Simulation summary

DFT-PBE run on CuPt-ordered In2PAs [R3m], -1.5% biaxial strain in the (0001) plane finished: lowest optical phonon at the zone centre (negative if imaginary) = 46.90 cm⁻¹
DFT-r2SCAN run on In3BP2As2 [Pmm2, no. 25] finished: lowest optical phonon at the zone centre (negative if imaginary) = 37.07 cm⁻¹
DFT-PBEsol run on tetragonal TlSe finished: lowest optical phonon at the zone centre (negative if imaginary) = 16.11 cm⁻¹
DFT-PBEsol run on Li2RhGa [F-43m, no. 216] finished: lowest optical phonon at the zone centre (negative if imaginary) = 179.2 cm⁻¹
SevenNet-0+D3(BJ) (machine-learned potential) run on ordered SrTi0.5Hf0.5O3 [I4/m, no. 87] finished: lowest optical phonon at the zone centre (negative if imaginary) = -39.23 cm⁻¹
DFT-PBE run on Pb2CGe [P-4m2, no. 115] finished: lowest optical phonon at the zone centre (negative if imaginary) = 45.47 cm⁻¹
r2SCAN+D3(BJ) run on BAl3P2As2 [P3m1, no. 156] finished: lowest optical phonon at the zone centre (negative if imaginary) = 70.89 cm⁻¹
WC run on ZrSi [Cmmm, no. 65], fixed TiSi cell finished: lowest optical phonon at the zone centre (negative if imaginary) = 186.8 cm⁻¹
DFT-PBE run on rhombohedral BaTiO3, +0.8% equibiaxial strain in (10-10) finished: lowest optical phonon at the zone centre (negative if imaginary) = 152.9 cm⁻¹
Stillinger-Weber (force field) run on MoTe2, 2D form, ε_biax = +2% in plane finished: lowest optical phonon at the zone centre (negative if imaginary) = 117.0 cm⁻¹
DFT (LDA) run on BiSb7 [R3m] finished: lowest optical phonon at the zone centre (negative if imaginary) = 37.71 cm⁻¹
EAM (force field) run on TiWAl10 [P312] finished: lowest optical phonon at the zone centre (negative if imaginary) = 52.52 cm⁻¹
PET-OMat-S (machine-learned potential) run on Sn5Si3 [R3m] finished: lowest optical phonon at the zone centre (negative if imaginary) = 34.78 cm⁻¹
DFT-PBEsol run on Ni2InSb [Fm-3m, no. 225] finished: lowest optical phonon at the zone centre (negative if imaginary) = 74.81 cm⁻¹
PET-OMat-S+D3(BJ) (machine-learned potential) run on As2Te3 [C2/m, no. 12] finished: lowest optical phonon at the zone centre (negative if imaginary) = 47.94 cm⁻¹
MEAM (force field) run on PtCu [P4/mmm, no. 123], at a pressure of 12 GPa finished: lowest optical phonon at the zone centre (negative if imaginary) = 178.3 cm⁻¹